DFT results

CeMnInCl6 [P42nm] / r2SCAN+U / altermagnetic (AM) stabilisation energy ΔE = min(E_non-AM) − min(E_AM) -0.6 meV per magnetic atom
Ni2FeY2 [Cmce] / DFT (r2SCAN) / altermagnetic (AM) stabilisation energy ΔE = min(E_non-AM) − min(E_AM) -254.2 meV per magnetic atom
Ga8Co5 [P4/mmm] / DFT (r2SCAN) / altermagnetic (AM) stabilisation energy ΔE = min(E_non-AM) − min(E_AM) -2.7 meV per magnetic atom
Mo2La2O7 [I41/a] / r2SCAN+U / altermagnetic (AM) stabilisation energy ΔE = min(E_non-AM) − min(E_AM) -45.2 meV per magnetic atom